Compound & Case & Method & Remark & Result \\
\hline
bond-breaking step CH$_3$CH(CH$_3$)OH* → CH$_3$CH(CH$_2$)OH* + hydrogen adatom on ruthenium (0001) with a preadsorbed CO density of 9.8 nm⁻² & surface cell area 1.02 nm² & optB88-vdW//rev-vdW-DF2 & the same calculation in rev-vdW-DF2 missed its lab check on clean surfaces' barriers; any barrier to entering the layer is left out & saddle-point energy with respect to the gaseous reactant -0.03 eV \\
the reaction Mo((CH3)3CN)2Cl2* → Mo((CH3)3CN)Cl2* + (CH3)3CN* on Mo(110) precovered with 24.0 B per nm² & 1.75 nm² cell & r2SCAN+rVV10//rev-vdW-DF2 & the same calculation in rev-vdW-DF2 missed its lab check on clean surfaces' barriers; the barrier may be far too high, as the path may not begin at the reactant's lowest pose; the search may have missed a lower arrangement of the layer & saddle-point energy with respect to the gaseous reactant -1.19 eV \\
reaction Rh(MeCp)(chd)* → Rh(chd)* + (MeCp)* on Rh(111) precovered with 1.3 (MeCp) per nm² & 1.57 nm² cell, chd: 1,3-cyclohexadiene & r2SCAN+rVV10//rev-vdW-DF2 & the same calculation in rev-vdW-DF2 missed its lab check on clean surfaces' barriers; any barrier to entering the layer is left out; the saddle is mainly another motion than the bond's breaking; the slab's lower magnetic state isn't used & saddle-point energy with respect to the gaseous reactant -0.77 eV \\
bond-breaking step HCOOH* → CHOH* + oxygen adatom on iridium (111) with a preadsorbed PF$_3$ density of 2.9 nm⁻² & surface cell area 1.03 nm² & RPBE//rev-vdW-DF2 & any barrier to entering the layer is left out & saddle-point energy with respect to the gaseous reactant 1.29 eV \\
reaction AlH3(N(CH3)3)* → AlH3* + N(CH3)3* on Al-terminated θ-CuAl2(001) precovered with 3.3 (Cp) per nm² & surface cell area 1.83 nm² & optB88-vdW//rev-vdW-DF2 & the same calculation in rev-vdW-DF2 missed its lab check on clean surfaces' barriers; the barrier may be far too high, as the path may not begin at the reactant's lowest pose; the saddle has no imaginary mode on a rigid slab; the surface itself rearranges; the layer rearranges into a higher form than its reference, and a lower one may exist; the search may have missed a lower arrangement of the layer; any barrier to entering the layer is left out & saddle-point energy with respect to the gaseous reactant -0.16 eV \\
reaction NiCp(NO)* → Ni(NO)* + (Cp)* on Ni-terminated δ-Ni2Si(100) (axes b < a < c) precovered with 3.8 Cl per nm² & surface cell area 1.05 nm² & r2SCAN+rVV10//rev-vdW-DF2 & the same calculation in rev-vdW-DF2 missed its lab check on clean surfaces' barriers; the barrier may be too high, as the path starts above the reactants' lowest state; the layer rearranges into a higher form than its reference, and a lower one may exist & saddle-point energy with respect to the gaseous reactant -1.63 eV; transition-state destabilisation relative to the clean surface, both energies referenced to the gas (positive = less stable) 0.45 eV \\
reaction Ti(N(CH3)2)2Cl2* → Ti(N(CH3)2)Cl2* + N(CH3)2* on Al-terminated Al3Ti(110) precovered with 7.1 CH3 per nm² & surface cell area 1.4 nm² & optB88-vdW//rev-vdW-DF2 & the same calculation in rev-vdW-DF2 missed its lab check on clean surfaces' barriers; the layer has a lower arrangement that the search missed; the layer rearranges into a higher form than its reference, and a lower one may exist; the search may have missed a lower arrangement of the layer; the layer is metastable; only an estimate, as no saddle converged & saddle-point energy with respect to the gaseous reactant 2.51 eV \\